Crystal	Symmetry	Case	Method	Remark	Result
Si(110):F (1 F per top Si)	-	etch step (*Si)SiF3 + HF(g) → *SiH + SiF4(g) (HF breaking the last Si-Si back bond; once the site has reacted with 2 F2), cell area 1.25 nm²	transition-state theory on rev-vdW-DF2//r2SCAN+rVV10	r2SCAN+rVV10 missed its lab check on barriers; a higher saddle may lie on the way; a lower path may exist	common logarithm of the rate in s⁻¹ per empty site for crossing the barrier from the gas at 1 Torr and 25 °C -23.5; common logarithm of the rate in s⁻¹ per empty site for crossing the barrier from the gas at 1 Torr and 250 °C -12.4; common logarithm of the rate in s⁻¹ per empty site for crossing the barrier from the gas at 1 Torr and 600 °C -6.4; common logarithm of the rate coefficient in s⁻¹ for crossing the barrier from the adsorbed state at 25 °C -17.3; common logarithm of the rate coefficient in s⁻¹ for crossing the barrier from the adsorbed state at 250 °C -5.0
gaseous Ru(C6H6)2	-	name: bis(benzene)ruthenium	ωB97M-V//ωB97X-D3(BJ)	not checked against measurements; the ion is at best metastable; a dipole-bound anion wouldn't show in this basis	adiabatic electron affinity (anion optimises to a rearranged structure) -0.23 eV
zinc-blende InP	F-43m	Mo on In's site, charge +1, 2 unpaired electrons, no free-carrier scattering, 1e20 defects/cm³	HSE06 (partly with r2SCAN force constants) + T-matrix and Boltzmann transport	the same calculation in r2SCAN missed its lab check on dopants that give free carriers; the defect's scattering is probably a little low; leaves out scattering by the defect's spin or reorientation	lattice thermal conductivity at 300 K with a boundary scattering length of 20 nm 4.26 W/(m·K); lattice thermal conductivity at 300 K with a boundary scattering length of 100 nm 10.3 W/(m·K); lattice thermal conductivity at 300 K with a boundary scattering length of 1000 nm 23.4 W/(m·K)
bixbyite In2O3	Ia-3	vanadium replacing In, at the In site with 6 O neighbors (average distance 2.19 Å), spin moment 1 μB in the +1 charge state and 2 μB in the 0 charge state	DD-r2SCAN	such values missed their lab check	reorganization energy in charge state +1, from the optimized geometry of charge state 0 1.11 eV; Huang–Rhys factor in charge state +1, starting from the geometry of charge state 0 21; effective phonon frequency ħΩ for charge state +1 in the +1/0 configuration coordinate diagram 51 meV; reorganization energy in charge state 0, from the optimized geometry of charge state +1 1.27 eV; Huang–Rhys factor in charge state 0, starting from the geometry of charge state +1 26; effective phonon frequency ħΩ for charge state 0 in the +1/0 configuration coordinate diagram 46 meV
an O vacancy holding two H in amorphous InGaZnO4 of low density (4.75 g/cm³)	-	mean over sites	HSE06 + transition-state theory with r2SCAN prefactors	a learned potential made the glass; not checked against measurements	log10 rate constant (s⁻¹) at 100 °C for M–H → M′–H transfer over the lowest barrier, q = 0 4.3; log10 rate constant (s⁻¹) at 250 °C for M–H → M′–H transfer over the lowest barrier, q = 0 6.8; log10 rate constant (s⁻¹) at 400 °C for M–H → M′–H transfer over the lowest barrier, q = 0 8.1
bare W(110)	-	Mo(CO)6 adsorbed on a full inhibitor layer of trimethoxy(propyl)silane (bound by Si(nPr)(OMe)3 → SiC5H13O2* + CH2O* + ½ H2; 2.0 per nm²), 1.48 nm² cell	transition-state theory on rev-vdW-DF2//r2SCAN+rVV10	not checked against measurements; with estimated vibrations	activation energy of non-dissociative desorption at 250 °C (Arrhenius) 0.44 eV; log10(k_des/s⁻¹) for molecular desorption at 150 °C 11.1; log10(k_des/s⁻¹) for molecular desorption at 250 °C 12.2; log10(k_des/s⁻¹) for molecular desorption at 350 °C 12.8
amorphous InGaZnO_x (In/Ga/Zn molar ratio 1/3/6)	-	Zn atom (neighbours O at 1.95, 1.97, 1.98, 2.16 and 2.34 Å; nearest metal Ga at 2.88 Å; 4.8 Å from the defect) at an O vacancy (charge +1; the missing O was bonded to 1 In, 1 Ga and 1 Zn; nearest metals Ga at 2.1 Å, In at 2.1 Å, Zn at 2.5 Å, Zn at 3.2 Å and Ga at 3.4 Å)	HSE06 on r2SCAN geometries	a learned potential made the glass; this form is never the stable one in HSE06	integrated s spin density within the atom's PAW sphere 0.004 electrons; on-site p spin magnetisation within the PAW radius 0.002 electrons; local d spin magnetization in the PAW sphere 0.000 electrons
shorted MIM structure of (001)-oriented P4mm BaTiO3 with (110)-oriented, oxygen-terminated RuO2 plates	-	11 cation planes thick, ending in TiO2, rutile RuO2 strained to fit the film, abrupt single-domain model	PBEsol with a finer k-mesh on r2SCAN+rVV10 geometries	the same calculation in r2SCAN+rVV10 missed its lab check; sensitive to spin; includes any change in the interface's bonding	Φ_n(P away from electrode) − Φ_n(P toward electrode) 0.04 eV
dissociation of adsorbed CO2 into adsorbed CO and an adsorbed O atom on Ni-terminated δ-Ni2Si(100) (axes b < a < c)	-	-	rev-vdW-DF2	this method missed its lab check	E_TS − E_IS, with the adsorbed reactant as initial state 0.53 eV; transition-state energy referenced to the vapour-phase reactant 0.11 eV
reaction IrH(PF3)4(g) + 1/2 Si2H6(g) → IrSi(s) + 4 PF3(g) + 2 H2(g)	-	-	rev-vdW-DF2	this method missed its lab check, putting depositions too far uphill	reaction energy (electronic) 0.42 eV; Gibbs reaction energy at 200 °C, all gases at 1 bar each -2.98 eV; Gibbs reaction energy at 300 °C, all gases at 1 bar each -3.61 eV; Gibbs reaction energy at 400 °C, all gases at 1 bar each -4.24 eV
F⁻-mediated splitting of Si(NH2)3-N(CH3)2 (SiCN model cluster) at its Si–N bond under aqueous conditions	-	1 M etchant, 3 more waters treated explicitly, associative channel	ωB97M-V/SMD//B3LYP-D4	this method missed its lab check; in ωB97M-V/SMD it lies below a neighboring minimum, so is no barrier from that side	ΔG‡(TS2, H transfer) measured from the separated reactants at 25 °C 52.3 kJ/mol
the reaction CH3Cl* → CH3* + Cl* on Al/Ni-terminated NiAl(110)	-	-	optB88-vdW//rev-vdW-DF2	the same calculation in rev-vdW-DF2 missed its lab check	E_TS − E_IS, with the adsorbed reactant as initial state 0.82 eV; transition-state energy referenced to the vapour-phase reactant 0.45 eV
monoclinic (P21/c) Hf0.5Zr0.5O2 with Mg on 3.12% of the cation sites and compensating vacancies on 1.56% of the O sites	-	clamped to the polar phase's (111) plane at 0% biaxial strain, in its own lowest orientation, one quasi-random Zr16Hf15MgO63 cell	DFT-PBEsol	not checked against measurements; the monoclinic phase is strongly distorted	relative energy with respect to the ferroelectric Pca2_1 film 37.3 meV per formula unit
amorphous InGaZnO_x (In/Ga/Zn molar ratio 2/1/3)	-	12 O atoms (those within 4 Å of the defect) at an O vacancy (charge +2; the missing O was bonded to 1 In, 1 Ga and 2 Zn; nearest metals Zn at 1.8 Å, In at 2.1 Å, Zn at 2.5 Å, Ga at 2.7 Å and Zn at 3.1 Å)	DFT-r2SCAN	not checked against measurements; a learned potential made the glass; includes a lasting rearrangement of the glass; without the cell's charged background, about 0.2 eV higher per unit of positive charge	mean initial-state chemical shift in O 1s binding energy with respect to the same sites in the defect-free host 0.20 eV
*SiBr3CH3 → *SiBr3 + *CH3 on the Si-terminated (112) facet of tetragonal-phase WSi2	-	-	RPBE//rev-vdW-DF2	not checked against measurements	reaction energy at infinite separation of the adsorbed species -1.19 eV
bare Mo(110) surface	-	MoCl5 adsorbed on a full inhibitor layer of C6H6 (bound by C6H6 → C6H5* + ½ H2; 2.6 per nm²), less one molecule per cell,, surface cell area 1.54 nm²	transition-state theory on r2SCAN+rVV10	not checked against measurements; with estimated vibrations	activation energy of non-dissociative desorption at 400 °C (Arrhenius) 6.44 eV; base-10 logarithm of the Arrhenius A factor for non-dissociative desorption in s⁻¹ at 400 °C 18.1; log10(k_des/s⁻¹) for molecular desorption at 250 °C -44.0; log10(k_des/s⁻¹) for molecular desorption at 400 °C -30.2; log10(k_des/s⁻¹) for molecular desorption at 550 °C -21.4